DFT results

DFT (r2SCAN) predicts that Na5SiAs3 [P2_1/c, #14] has a mean Bader charge (Na) of 0.81 e, a mean Bader charge (Si) of 0.99 e and a mean Bader charge (As) of -1.68 e.

r2SCAN+rVV10 gives C2H4N6O4 [P-1, #2] a mean Bader charge (C) of 0.92 e, a mean Bader charge (H) of 0.50 e, a mean Bader charge (O) of -0.47 e and a mean Bader charge (N) of -0.33 e.

DFT (r2SCAN) gives ZrCrAgS4 [P2/m, #10] a mean Bader charge (Ag) of 0.57 e, a mean Bader charge (Cr) of 1.40 e, a mean Bader charge (Zr) of 2.19 e and a mean Bader charge (S) of -1.04 e.

DFT (r2SCAN) predicts that ZnNi6Cr [P4/mmm, #123] has a mean Bader charge (Cr) of 0.87 e, a mean Bader charge (Ni) of -0.20 e and a mean Bader charge (Zn) of 0.30 e.

r2SCAN+rVV10 gives Hf2CBi2 [R-3m, #166] a mean Bader charge (Hf) of 1.65 e, a mean Bader charge (C) of -2.29 e and a mean Bader charge (Bi) of -0.51 e.

r2SCAN+rVV10 gives C8H14N2O7S2 [P2/c, #13] a mean Bader charge (C) of 0.62 e, a mean Bader charge (H) of 0.25 e, a mean Bader charge (O) of -1.09 e, a mean Bader charge (N) of -0.62 e and a mean Bader charge (S) of 0.18 e.

r2SCAN+rVV10 gives Bi2Ag3K2Cs [R-3m, #166] a mean Bader charge (Cs) of 0.69 e, a mean Bader charge (K) of 0.76 e, a mean Bader charge (Ag) of -0.24 e and a mean Bader charge (Bi) of -0.75 e.

DFT (r2SCAN) predicts that Mg2Si5N8 [Cc] has a mean Bader charge (Mg) of 1.72 e, a mean Bader charge (Si) of 3.19 e and a mean Bader charge (N) of -2.43 e.

DFT (r2SCAN) gives GaCa3N3 [P2_1/c, #14] a mean Bader charge (Ca) of 1.43 e, a mean Bader charge (Ga) of 1.39 e and a mean Bader charge (N) of -1.89 e.

DFT (r2SCAN) predicts that MnCN2 [R-3m, #166] has a mean Bader charge (Mn) of 1.50 e, a mean Bader charge (C) of 1.75 e and a mean Bader charge (N) of -1.62 e.

DFT (r2SCAN) predicts that Ag3PbBr2F6 [C2/m] has a mean Bader charge (Ag) of 0.79 e, a mean Bader charge (Pb) of 2.44 e, a mean Bader charge (Br) of -0.32 e and a mean Bader charge (F) of -0.70 e.

DFT (r2SCAN) predicts that Al6NiFe5 [Cmmm, #65] has a mean Bader charge (Fe) of -1.24 e, a mean Bader charge (Ni) of -1.63 e and a mean Bader charge (Al) of 1.30 e.

r2SCAN+rVV10 predicts that Tl4OBrCl [P2_1/m, #11] has a mean Bader charge (Tl) of 0.64 e, a mean Bader charge (O) of -1.17 e, a mean Bader charge (Br) of -0.67 e and a mean Bader charge (Cl) of -0.73 e.

DFT (r2SCAN) predicts that RhCo2W [Amm2, #38] has a mean Bader charge (W) of 0.84 e, a mean Bader charge (Co) of -0.10 e and a mean Bader charge (Rh) of -0.65 e.

DFT (r2SCAN) predicts that Ir7NiFe4 [P-3m1, #164] has a mean Bader charge (Fe) of 0.60 e, a mean Bader charge (Ni) of 0.31 e and a mean Bader charge (Ir) of -0.39 e.

DFT (r2SCAN) gives Ti4NbIr5 [P4/mmm] a mean Bader charge (Ti) of 1.55 e, a mean Bader charge (Nb) of 1.20 e and a mean Bader charge (Ir) of -1.48 e.

r2SCAN+U predicts that MoZrSr2O6 [P2_1/c, #14] has a mean Bader charge (Sr) of 1.62 e, a mean Bader charge (Zr) of 2.62 e, a mean Bader charge (Mo) of 2.36 e and a mean Bader charge (O) of -1.37 e.

r2SCAN+rVV10 gives PbO [Cmcm, #63] a mean Bader charge (Pb) of 1.24 e and a mean Bader charge (O) of -1.24 e.

r2SCAN+rVV10 gives Bi3La4N2 [C2/m, #12] a mean Bader charge (La) of 1.65 e, a mean Bader charge (Bi) of -1.09 e and a mean Bader charge (N) of -1.65 e.

DFT (r2SCAN) predicts that In3Pd12Ti [P4/mmm, #123] has a mean Bader charge (Ti) of 1.60 e, a mean Bader charge (Pd) of -0.34 e and a mean Bader charge (In) of 0.84 e.

r2SCAN+rVV10 gives Mg4GeSe6 [Cc, #9] a mean Bader charge (Mg) of 1.66 e, a mean Bader charge (Ge) of 1.05 e and a mean Bader charge (Se) of -1.28 e.

DFT (r2SCAN) gives HfPd14Al [P4/mmm] a mean Bader charge (Hf) of 1.87 e, a mean Bader charge (Pd) of -0.26 e and a mean Bader charge (Al) of 1.78 e.

DFT (r2SCAN) predicts that AgNa4 [I4_1/a, #88] has a mean Bader charge (Na) of 0.62 e and a mean Bader charge (Ag) of -1.96 e.

r2SCAN+U predicts that FeSr2O3Cl [P4/nmm, #129] has a mean Bader charge (Sr) of 1.60 e, a mean Bader charge (Fe) of 1.80 e, a mean Bader charge (O) of -1.39 e and a mean Bader charge (Cl) of -0.82 e.